## La2Sc (space group R32, no. 155)
HISS results
density of states within about 0.4 eV of the Fermi level: 1.265 states/eV per atom

## BaCoGa2 (space group P21/m)
r²SCAN+rVV10 results
density of states within about 0.4 eV of the Fermi level: 0.744 states/eV per atom